Computed values

| Formula | Symmetry | Case | Functional | Remark | Result |
|---|---|---|---|---|---|
| KIrF₆ | - | (112̄0)-oriented film, slab thickness of about 8 Å, indexed in the ordered cell, F atoms nearest the surface replaced with Br | HISS | doubtful: the cells may be in different spin or electronic states, so their differences needn't come from the stated change | VBM depth below vacuum 6.88 eV |
| γ-Ni₂SiO₄ | - | Sn_Ni center, 1/8 substitution | PBEsol+DMFT | - | largest screened d-shell local moment in the paramagnetic phase 1.894 μB; max. instantaneous d moment 1.926 μB |
| ScIrCoSn | F4̄3m | (110) surface, 8.9 Å thin film | mTASK | - | average DOS within approximately ±0.2 eV of the Fermi level 0.323 states/eV per atom; DOS spin polarization near EF 4.73 %; highest spin moment of any atom 1.768 μB |
| HgZn₂Te₃ | Imm2 | - | Stillinger-Weber (force field) | - | bulk modulus B0 48 GPa |
| TiCu₂Al | Fm3̄m | Sb_Cu center, 1/16 substitution | PET-OMAD-S (machine-learned potential) | - | substitution energy 2.01 eV |
| YB₄ | P4/mbm | Ta_Y center, 1/8 substitution | r²SCAN+SOC | - | average DOS within approximately ±0.4 eV of the Fermi level 0.126 states/eV per atom |
| LaPdAuAg | R3m | (112̄0) surface, 6.9 Å thin film | DFT-HSE06 | doubtful: it includes the strain energy of another functional's geometry | γ_surf 0.94 J m⁻² |
| Au4Cu | I4/mmm | (101) surface, 5.7 Å film | DFT-HSE06 | - | calculated band-gap energy 0.00 eV |